{"compound": "Pd2P", "space_group": "Fm-3m", "system": "Cu-for-Pd substitution, 1/16 substitution", "method": "r²SCAN+SOC", "density of states within about 0.4 eV of the Fermi energy [states/eV per atom]": 0.593}
{"compound": "ScHfZr6", "space_group": "P-6m2", "system": "Mo-for-Zr substitution (site 1 of 2), 1/18 substitution", "method": "HSE", "remark": "doubtful", "substitution energy E_sub [eV]": 1.37}
{"compound": "Hf3ZrBi2P2 (11-20) surface", "space_group": "P3m1", "system": "d_slab = 7.6 Å", "method": "HSE", "remark": "doubtful: it includes the strain energy of another functional's geometry", "surface energy γ [J m-2]": 1.52}
{"compound": "CaTiSb2 (11-20) surface", "space_group": "R3m", "system": "d_slab = 8.1 Å", "method": "r²SCAN", "surface energy γ [J m-2]": 0.73}
{"compound": "HfZr3S8", "space_group": "Cm", "method": "r²SCAN+D3(BJ)", "remark": "doubtful", "conduction-band effective mass [m_0]": 0.74}
{"compound": "stannite Cu2HgSnSe4", "space_group": "I-42m", "system": "Nb substituting for Sn, 1 in 4", "method": "r²SCAN", "lattice parameter a [Å]": 5.872, "c [Å]": 11.39, "mean dopant–neighbour distance over the 4 closest atoms [Å]": 2.461, "ΔV/V (per-atom volumes) [%]": -0.576}
{"compound": "Rb2Co2NiS4", "space_group": "Fmmm", "method": "GGA-PBEsol", "bulk modulus B [GPa]": 27}
{"compound": "PdNiCu2 (10-10) surface", "space_group": "R-3m", "system": "d_slab = 6.0 Å", "method": "HSE", "magnetic moment per atom [μ_B/atom]": 0.22}
{"compound": "Sn2Si3", "space_group": "Cm", "method": "GGA-PBEsol", "density of states within about 0.4 eV of the Fermi energy [states/eV per atom]": 0.107}
{"compound": "Li2CrO4", "space_group": "R-3", "system": "N-for-O substitution (site 3 of 4), 1/24 substitution", "method": "RS-DDH", "computed largest eigenvalue gap in the neighborhood of the Fermi level [eV]": 3.824, "computed energy gap between occupied and unoccupied states [eV]": 3.824, "net μ_spin per cell [μB]": 1, "largest single-site spin moment (m_max) [μB]": 0.618}
{"compound": "NaBaGaF6", "space_group": "P312", "system": "neutral H in an interstitial position, 27-atom simulation cell", "method": "HSE", "computed largest eigenvalue gap in the neighborhood of the Fermi level [eV]": 5.821, "computed energy gap between occupied and unoccupied states [eV]": 5.821, "net μ_spin per cell [μB]": 1}
{"compound": "HfTiTaPd (110) surface", "space_group": "P4mm", "system": "d_slab = 6.8 Å", "method": "HSE", "density of states within about 0.2 eV of the Fermi energy [states/eV per atom]": 0.641}
{"compound": "ZrS", "space_group": "P4/nmm", "system": "Hf-for-Zr substitution, 1/16 substitution", "method": "r²SCAN+D3(BJ)-ATM", "density of states within about 0.4 eV of the Fermi energy [states/eV per atom]": 0.565}
{"compound": "NaO2Cl (100) surface", "space_group": "C2/c", "system": "d_slab = 8.7 Å", "method": "MACE-MPA-0 (machine-learned potential)", "surface energy γ [J m-2]": 0.26}
{"compound": "Mg3Y3AgZn2 (10-10) surface", "space_group": "P-62m", "system": "d_slab = 6.5 Å", "method": "OFR2", "remark": "doubtful: it includes the strain energy of another functional's geometry", "surface energy γ [J m-2]": 1.28}
{"compound": "Ga6AlBAs8", "space_group": "Pm", "system": "neutral As-on-Al antisite defect, 64-atom simulation cell, with respect to the elemental phases", "method": "BEEF-vdW", "remark": "doubtful: it includes the strain energy of another functional's geometry", "defect formation enthalpy ΔH_f [eV]": 2.55}
{"compound": "NaAg3ZrSe3S", "space_group": "R3m", "method": "GAM", "computed VBM–CBM gap [eV]": 1.25}
{"compound": "tetragonal YC2", "system": "Br-for-C substitution, 1/16 substitution", "method": "r²SCAN", "density of states within about 0.4 eV of the Fermi energy [states/eV per atom]": 0.243}
{"compound": "Pd3Au3Ag3In5Sn", "space_group": "R3", "method": "r²SCAN", "volumetric mass density [g cm⁻³]": 10.66, "mean nearest-neighbour (NN) spacing [Å]": 2.733, "avg. distance from Sn to its 6 NNs [Å]": 2.901, "avg. distance from In to its 6 NNs [Å]": 2.798}
{"compound": "Cd7S4Se3", "space_group": "R3m", "system": "neutral vacant Se site (site 3 of 3), 42-atom simulation cell, with respect to the elemental phases", "method": "GAM", "remark": "doubtful: it includes the strain energy of another functional's geometry", "defect formation enthalpy ΔH_f [eV]": 1.16}
{"compound": "Cu2ZnSnO4", "space_group": "C2/m", "system": "neutral Sn vacancy, 32-atom cell", "method": "r²SCAN+D3(BJ)", "computed largest eigenvalue gap in the neighborhood of the Fermi level [eV]": 1.198, "computed energy gap between occupied and unoccupied states [eV]": 0.000}
{"compound": "Ta3TeSe5", "space_group": "Cm", "method": "r²SCAN+D3(BJ)", "avg. distance from Te to its 3 NNs [Å]": 2.857, "avg. distance from Se to its 3 NNs [Å]": 2.592}
{"compound": "CrCdO6I (11-20) surface", "space_group": "P312", "system": "d_slab = 10.2 Å", "method": "HSE", "remark": "not the ground state", "VBM depth below vacuum [eV]": 7.07}
{"compound": "La2NiZnO6", "space_group": "C2/m", "system": "neutral H in an interstitial position, 40-atom simulation cell", "method": "r²SCAN", "net μ_spin per cell [μB]": 1, "largest single-site spin moment (m_max) [μB]": 0.831}
{"compound": "CuMn5S8", "space_group": "I-4m2", "method": "GGA-PBEsol", "density of states within about 0.4 eV of the Fermi energy [states/eV per atom]": 0.669, "DOS spin polarization near E_F [%]": -31.60, "largest single-site spin moment (m_max) [μB]": 3.306}
{"compound": "1T-TiS2", "system": "Fe-for-Ti substitution, 11.1% Fe doping", "method": "rVV10", "remark": "doubtful: the moment doesn't fit the electron count, so bands are partly filled on this k-mesh", "density of states within about 0.4 eV of the Fermi energy [states/eV per atom]": 0.315, "DOS spin polarization near E_F [%]": -35.06, "net μ_spin per cell [μB]": 1.736, "largest single-site spin moment (m_max) [μB]": 1.614}
{"compound": "1T-NbS2", "space_group": "P-3m1", "system": "Ge-for-Nb substitution, 1/9 substitution", "method": "rVV10", "density of states within about 0.4 eV of the Fermi energy [states/eV per atom]": 0.488}
{"compound": "Hf5CuZn4 (110) surface", "space_group": "P4/mmm", "system": "d_slab = 9.2 Å", "method": "HSEsol", "work function φ [eV]": 4.38}
{"compound": "Ti5VIr6 (001) surface", "space_group": "Immm", "system": "d_slab = 6.1 Å", "method": "r²SCAN", "mean nearest-neighbour (NN) spacing [Å]": 2.596, "film thickness (nucleus to nucleus) [Å]": 4.492, "closest atom–atom distance [Å]": 2.533}
{"compound": "InGa4As5", "space_group": "Cm", "system": "(010) surface, 4.1 Å film", "method": "GGA-PBEsol", "E_vac − E_CBM [eV]": 3.69}
{"compound": "SrCa2Ir", "space_group": "Cmcm", "method": "GGA-PBEsol", "lowest q = 0 optical phonon frequency ν_opt (minus sign if imaginary) [cm^-1]": 50.94}
{"compound": "L12 TiIr3", "space_group": "Pm-3m", "system": "Pd substituting for Ir, 1 in 24", "method": "GGA-PBEsol", "density of states within about 0.4 eV of the Fermi energy [states/eV per atom]": 0.708}